First-principles data

According to PBEsol, B₂CS [R3m] has a direction-averaged hole mass mh (harmonic mean) of 0.407 m0, a Hill shear modulus of 145.5 GPa, an aggregate Young's modulus Y (VRH) of 329.3 GPa, an elastic stiffness constant C11 of 530.1 GPa and an elastic stiffness constant C12 of 65.42 GPa.
According to r2SCAN, InGa₂P₂As [P3m1] has a direction-averaged hole mass mh (harmonic mean) of 0.174 m0.
At the revPBE level, Ga₆P₅As [P4̄m2] shows a direction-averaged hole mass mh (harmonic mean) of 0.206 m0.
At the PBEsol level, Cs3BrI2 [C2/m] (at 3 GPa) (remark: doubtful) shows a direction-averaged hole mass mh (harmonic mean) of 0.847 m0.
According to PBE, MgB₂ZrO₆ [R3̄] (-2.25% biaxial (0001) strain at constant perpendicular cell length) has a direction-averaged hole mass mh (harmonic mean) of 2.145 m0, a strain-induced change in total energy of 12.73 meV per atom and a direction-averaged in-plane stress σip (positive for tension) of -9.307 GPa.
At the PBEsol level, Zn5S3SeTe [R3m] (remark: doubtful: the gap is so narrow that the bands may be inverted) shows a direction-averaged hole mass mh (harmonic mean) of 0.234 m0.
At the PBE+D3(BJ) level, a 2D slab of Sb₄S₃Te₃ (biaxially strained in plane by +1%) (remark: doubtful) shows a direction-averaged hole mass mh (harmonic mean) of 0.420 m0.
According to rev-vdW-DF2, SnPtS4 [P-3m1] has a direction-averaged hole mass mh (harmonic mean) of 1.530 m0, a Hill shear modulus of 27.38 GPa, an aggregate Young's modulus Y (VRH) of 67.89 GPa, an elastic stiffness constant C11 of 158.5 GPa and an elastic stiffness constant C12 of 45.19 GPa.
According to r2SCAN, MgSr₂TeO₆ [Fm3̄m] (in the unit cell of MgBa₂TeO₆) (remark: doubtful) has a direction-averaged hole mass mh (harmonic mean) of 1.224 m0.
At the optB88-vdW level, wurtzite aluminum antimonide [P6₃mc] (+2.25% isotropic strain within the (0001) plane) shows a direction-averaged hole mass mh (harmonic mean) of 0.168 m0, a strain-induced change in total energy of 10.49 meV per atom and a direction-averaged in-plane stress σip (positive for tension) of 2.385 GPa. Measurements on unstrained AlSb (F-43m) find a hole mass of 0.4 m_e.
According to PBE+D3(BJ), In2SeS [P-6m2] (-0.5% uniaxial strain along [11-20]) (remark: doubtful: the differences between the cells may be largely numerical noise or rounding) has a direction-averaged hole mass mh (harmonic mean) of 0.186 m0.
According to PBEsol+D3(BJ), Ga₂BP₃ [Imm2] (+3% isotropic strain within the (001) plane) has a direction-averaged hole mass mh (harmonic mean) of 0.234 m0.
According to BLYP, Pd3Nb2Se8 [Pbam] (remark: doubtful) has a direction-averaged hole mass mh (harmonic mean) of 0.795 m0.
At the LDA level, BSb [F-43m] shows a direction-averaged hole mass mh (harmonic mean) of 0.210 m0.
At the GLLB-SC level, KLi₆BiO₆ [R3̄m] (uniaxial strain ∥ [11̄00]: +1.5%) (remark: doubtful) shows a direction-averaged hole mass mh (harmonic mean) of 1.846 m0.
At the PBE level, α-silicon nitride (-3% isotropic strain within the (0001) plane) shows a direction-averaged hole mass mh (harmonic mean) of 1.635 m0.
At the TPSS level, Li₂TaSbO₆ [R3] shows a direction-averaged hole mass mh (harmonic mean) of 2.140 m0.
According to PBE+D3, NaGe₃P₃ [Pmc2₁] (-3% isotropic strain within the (001) plane) has a direction-averaged hole mass mh (harmonic mean) of 0.833 m0.
According to PBE, Zn₂SnSiO₆ [R3] (+2.4% biaxial (0001) strain at constant perpendicular cell length) has a direction-averaged hole mass mh (harmonic mean) of 3.142 m0, a strain-induced change in total energy of 14.40 meV per atom and a direction-averaged in-plane stress σip (positive for tension) of 8.593 GPa.
At the LDA level, zinc-blende SiGe shows a direction-averaged hole mass mh (harmonic mean) of 0.136 m0.
At the PBE level, Pb₂SnTiO₆ [P4/mmm] (at 4 GPa) shows a direction-averaged hole mass mh (harmonic mean) of 0.456 m0.
According to PW91, high quartz (silica) (uniaxial strain ∥ [11̄00]: -3.6%) (remark: doubtful) has a direction-averaged hole mass mh (harmonic mean) of 2.322 m0.
According to PBE+D4+U, ZnO [F-43m] (+1.8% shear strain between [001] and [110]) has a direction-averaged hole mass mh (harmonic mean) of 0.565 m0, a strain-induced change in total energy of 0.843 meV per atom and a τ of 1.354 GPa. In experiments on unstrained ZnO (P63mc), the hole mass is 0.59 m_e (overall value).
According to PBE, GeSc₂Te₄ [Cccm] has a direction-averaged hole mass mh (harmonic mean) of 0.315 m0 and a total-energy difference E − E(ordered I4̄m2) of 11.47 meV per atom.
At the PBEsol level, Pb₃Ti₂SiO₉ [P4/mmm] (at 10 GPa) shows a direction-averaged hole mass mh (harmonic mean) of 0.379 m0.
According to vdW-DF2, InScN2 [P3m1] (on the lattice of YScN2) has a direction-averaged hole mass mh (harmonic mean) of 0.463 m0.
According to PBE+D3, Ba₂CaAs₂ [Cmc2₁] (+3.6% isotropic strain within the (001) plane) has a direction-averaged hole mass mh (harmonic mean) of 0.654 m0.
At the RPBE level, Ba₂LiScO₄ [P4/mmm] (-0.5% isotropic strain within the (001) plane) shows a direction-averaged hole mass mh (harmonic mean) of 0.968 m0.
According to r2SCAN, LiHTa₂O₆ [R3] has a direction-averaged hole mass mh (harmonic mean) of 1.903 m0.
At the PBEsol level, YBi₂O₄Cl [P4/mmm] shows a direction-averaged hole mass mh (harmonic mean) of 0.916 m0, a Hill shear modulus of 39.82 GPa, an aggregate Young's modulus Y (VRH) of 102.0 GPa, an elastic stiffness constant C11 of 177.4 GPa and an elastic stiffness constant C12 of 96.11 GPa.
At the PBE level, mercury gallium telluride [I4̄] shows a direction-averaged hole mass mh (harmonic mean) of 0.160 m0.
At the PBE+D3(BJ) level, W₃MoS₂Se₆ [P3m1] (+1.6% biaxial (0001) strain at constant perpendicular cell length) (remark: doubtful: the gap is so narrow that the bands may be inverted) shows a direction-averaged hole mass mh (harmonic mean) of 1.009 m0.